## AlInN2 [Pna21, no. 33]
HSEsol results
computed electronic band gap: 2.9 eV
observed: Al0.5In0.5N (alloy, wurtzite, P63mc): optical gap = 2.56 eV (film, sputtered on sapphire, degenerate n-type 10^20-10^21 cm-3, Burstein-Moss shifted)

## GeAs2O7 [P-1, no. 2]
G0W0 with spin-orbit coupling results
computed electronic band gap: 6.0 eV

## CdOHF [Pnma, no. 62]
r2SCAN+rVV10 results
computed electronic band gap: 2.5 eV

## In2NaKF6 [Pc, no. 7]
HSE06 results
computed electronic band gap: 4.6 eV

## TaAu2AgTe4 [Pma2, no. 28]
HSE06 with spin-orbit coupling results
computed electronic band gap: 1.6 eV

## Al2SbAsO8 [P2, no. 3]
G0W0 with spin-orbit coupling results
computed electronic band gap: 5.3 eV

## Rb2CuTaTe4 [Fddd]
HSE06 results
computed electronic band gap: 1.5 eV

## Nb2Sr5O10 [C2, no. 5]
HSE06 results
computed electronic band gap: 4.1 eV

## LaAsS [P4mm, no. 99]
HSE06 results
computed electronic band gap: 0.0 eV

## Bi6O8Se [P4/mmm, no. 123]
HSE06 results
computed electronic band gap: 0.6 eV

## Ta2SnO6 [P31m, no. 157]
HSE06 results
computed electronic band gap: 3.1 eV

## Hf6YbO10N2 [P1, no. 1]
r2SCANh results
computed electronic band gap: 1.3 eV

## RuCuBiS4 [P21, no. 4]
HSE06+D3 results
computed electronic band gap: 1.2 eV

## SrCe2O2 [I4/mmm]
HSE06 results
computed electronic band gap: 0.0 eV

## BiLiNa2O4 [P2/c, no. 13]
an optimally tuned hybrid with spin-orbit coupling results
computed electronic band gap: 3.5 eV

## Ti4Sc3Li2N9 [C2/m, no. 12]
HSE06 results
computed electronic band gap: 1.0 eV

## La9Ta2PoO21 [P1]
DD-r2SCANH with r2SCAN's spin-orbit coupling results
computed electronic band gap: 2.7 eV

## CaLiB9 [C2/m, no. 12]
DD-r2SCANH results
computed electronic band gap: 0.7 eV

## CaTbTl2 [P4/mmm]
r2SCAN results
remark: 4f levels left out
computed electronic band gap: 0.0 eV

## Sn2GeO6 [P42/mnm, no. 136]
HSE06 results
computed electronic band gap: 3.0 eV

## Ba3GeNb32O56 [P1, no. 1]
HSE06 results
computed electronic band gap: 0.9 eV

## TiSiP4O14 [P-3, no. 147]
HSE06 results
computed electronic band gap: 5.1 eV

## TlIn2Ga2O10As [R-3, no. 148]
HSE06 results
computed electronic band gap: 2.6 eV

## Lu2CaO4 [P4122, no. 91]
HSE06 results
computed electronic band gap: 5.6 eV